Q: What does r2SCAN+rVV10//rev-vdW-DF2 give for the reaction Mo(CH2CHCH2)Cp(CO)2* → Mo(CH2CCH2)Cp(CO)2* + H* on Mo(321) precovered with 6.6 CO per nm² (simulation cell of 1.67 nm² in the surface plane) (remark: the same calculation in rev-vdW-DF2 missed its lab check on clean surfaces' barriers; an adsorbate's ring lies on the surface, and has nearly left its metal; the barrier may be far too high, as the path may not begin at the reactant's lowest pose)?
A: The activation barrier relative to the adsorbed reactant is 0.41 eV.

Q: What does optB88-vdW//rev-vdW-DF2 give for CH$_{3}$CH$_{2}$I* dissociation to CH$_{3}$CHI* + H* on F/Ru(0001) with 11.8 F atoms/nm² (simulation cell of 1.02 nm² in the surface plane) (remark: the same calculation in rev-vdW-DF2 missed its lab check on clean surfaces' barriers; the barrier may be far too high, as the path may not begin at the reactant's lowest pose)?
A: The activation barrier relative to the adsorbed reactant is 1.92 eV, the transition-state energy relative to the separately adsorbed products is 0.23 eV and the apparent activation energy relative to the gas-phase reactant is 0.47 eV.

Q: What does rev-vdW-DF2 give for the transfer of an hfac ligand from adsorbed RhO(hfac) to the Rh(100) surface to leave adsorbed RhO (hfac: hexafluoroacetylacetonate) (remark: this method missed its lab check; an earlier saddle may be higher)?
A: The activation barrier relative to the adsorbed reactant is 0.54 eV.

Q: What does rev-vdW-DF2 give for SiIN(CH$_{3}$)$_{2}$* → SiN(CH$_{3}$)$_{2}$* + I* on the Si-terminated Mo$_{5}$Si$_{3}$(110) surface (remark: this method missed its lab check)?
A: The activation barrier relative to the adsorbed reactant is 0.17 eV.